First-principles data

At the HSE06 on r2SCAN geometries level, the IDB* inversion domain boundary on (10-10) in InN (space group P63mc, #186) (under 3% compressive strain along the plane's normal, counting the work against that constant stress, repeated every 30 Å) (remark: not checked against measurements) shows a calculated band gap of the unfaulted crystal of 0.693 eV.
At the HSE06 on r2SCAN geometries level, the intrinsic SF on (111) in InAs (space group F-43m, #216) (under 3% compressive strain along the plane's normal, counting the work against that constant stress, repeated every 48 Å) (remark: not checked against measurements; the cell has little or no gap) shows a calculated band gap of the unfaulted crystal of 0.388 eV.